Computed values

At the AM05 level, MgCd₃Se₂Te₂ [No. 156] shows a hole effective mass (harmonic mean over directions) of 0.246 m_0.
According to PBE+D3(BJ), ordered SnSe₁.₂₅S₀.₇₅ [No. 8] (+4.5% strain applied along the [001] axis) has a hole effective mass (harmonic mean over directions) of 0.761 m_0, an energy relative to the unstrained structure of 3.468 meV/atom and a uniaxial stress σ (positive in tension) of 0.928 GPa.
According to DFT-PBEsol, Ba₃ZrTi₂O₉ [No. 99] (at a pressure of 15 GPa) (remark: doubtful) has a hole effective mass (harmonic mean over directions) of 1.190 m_0.
According to DFT (LDA), Pb₂HfTiO₆ [No. 123] has a hole effective mass (harmonic mean over directions) of 0.411 m_0.
According to GLLB-SC, SnSi₅C₆ [No. 156] has a hole effective mass (harmonic mean over directions) of 0.626 m_0.
At the DFT-PBE level, cubic KZnF₃ (+2% strain applied along the [001] axis) (remark: doubtful) shows a hole effective mass (harmonic mean over directions) of 1.101 m_0.
According to DFT (r2SCAN), rock-salt SrS [No. 225] (at a pressure of 1.5 GPa) has a hole effective mass (harmonic mean over directions) of 0.550 m_0 and a temperature of fusion (T_fus) of 2919 K. As measured, SrS (cubic, Fm-3m) at ambient pressure has a melting point of 2226 °C, or 2499 K.
According to DFT-PBE, TlAlH4 [I4/mcm] (+3% biaxial strain in the (001) plane) (remark: doubtful: the gap is so narrow that the bands may be inverted) has a hole effective mass (harmonic mean over directions) of 0.397 m_0.
At the DFT-PBEsol level, MgCdZn₂O₄ [No. 156] (biaxially strained by +2% in the (112̄0) plane) shows a hole effective mass (harmonic mean over directions) of 0.550 m_0, an energy relative to the unstrained structure of 5.443 meV/atom and an average in-plane stress (tensile positive) of 3.530 GPa.
According to DFT (LDA), Mo4SSe7 [Cm] (+0.8% biaxial strain in the (100) plane) has a hole effective mass (harmonic mean over directions) of 0.801 m_0.
According to DFT (LDA), HfSSe [No. 156] (remark: doubtful: the gap is so narrow that the bands may be inverted) has a hole effective mass (harmonic mean over directions) of 0.243 m_0.
At the MS2 level, LiMg6GaO8 [P4/mmm] (-2% uniaxial strain along [110]) shows a hole effective mass (harmonic mean over directions) of 1.360 m_0.
At the DFT-PBE level, Ba₂SnTiO₆ [No. 123] (+3% strain applied along the [100] axis) (remark: doubtful) shows a hole effective mass (harmonic mean over directions) of 1.155 m_0.
According to DFT-PBE, BaSrZr₂O₆ [No. 123] (remark: doubtful) has a hole effective mass (harmonic mean over directions) of 1.283 m_0.
According to MS2, Li₂TaNbO₆ [No. 83] has a hole effective mass (harmonic mean over directions) of 1.741 m_0.
According to SCAN, Cd₃HgZn₂Te₆ [No. 156] (at a pressure of 1.5 GPa) has a hole effective mass (harmonic mean over directions) of 0.152 m_0.
At the DFT (LDA) level, ordered WS₀.₇₅Se₁.₂₅ [No. 156] (biaxially strained by +1% in the (0001) plane) shows a hole effective mass (harmonic mean over directions) of 0.825 m_0.
According to DFT-PBEsol, SnSi4Ge5 [I-4m2] (+2% uniaxial strain along [001], other dimensions held) (remark: doubtful: the gap is so narrow that the bands may be inverted) has a hole effective mass (harmonic mean over directions) of 0.094 m_0.
According to DFT (LDA), In₂GeSiO₇ [No. 8] (remark: doubtful) has a hole effective mass (harmonic mean over directions) of 2.470 m_0.
At the DFT (r2SCAN) level, Mg2ZnO3 [P-3m1] (+1.6% uniaxial strain along [0001], other dimensions held) shows a hole effective mass (harmonic mean over directions) of 1.103 m_0, an energy relative to the unstrained structure of 2.606 meV/atom and a uniaxial stress σ (positive in tension) of 5.501 GPa.
According to DFT-PBEsol, Ca2TiSnO6 [P4/mmm] has a hole effective mass (harmonic mean over directions) of 1.132 m_0.
According to PBEsol+D3(BJ), Li8S3O [Pm-3m] (+1.5% biaxial strain in the (001) plane) (remark: doubtful) has a hole effective mass (harmonic mean over directions) of 0.740 m_0.
At the mBJ level, In5ScN6 [Cm] shows a hole effective mass (harmonic mean over directions) of 0.531 m_0.
At the PBE+D3(BJ) level, Sn₃SSe₅ [No. 156] (-1.5% strain applied along the [0001] axis) shows a hole effective mass (harmonic mean over directions) of 0.482 m_0, an energy relative to the unstrained structure of 0.643 meV/atom and a uniaxial stress σ (positive in tension) of -0.439 GPa.
According to DFT (r2SCAN), B₃Al₄NAs₆ [No. 160] has a hole effective mass (harmonic mean over directions) of 0.303 m_0.
At the rev-vdW-DF2 level, B₁₂GeC₂ [No. 8] (-2.4% strain applied along the [001] axis) shows a hole effective mass (harmonic mean over directions) of 0.748 m_0.
According to DFT (r2SCAN), La₂NAs [No. 156] has a hole effective mass (harmonic mean over directions) of 0.852 m_0.
According to DFT-PBEsol, HgIn₂S₄ [No. 82] has a hole effective mass (harmonic mean over directions) of 0.324 m_0.
At the DFT (r2SCAN) level, LaBiSc₂O₆ [No. 164] (fixed LaYSc₂O₆ cell) shows a hole effective mass (harmonic mean over directions) of 1.490 m_0.
According to DFT-PBE, Si2CN4 [Aea2] (+1.2% biaxial strain in the (001) plane) (remark: doubtful) has a hole effective mass (harmonic mean over directions) of 1.944 m_0.
According to optB88-vdW, In₄GaAlN₆ [No. 8] has a hole effective mass (harmonic mean over directions) of 0.261 m_0.
According to DFT-PBEsol, YSc₂In₃N₆ [No. 156] (biaxially strained by +1% in the (0001) plane) (remark: doubtful) has a hole effective mass (harmonic mean over directions) of 0.697 m_0.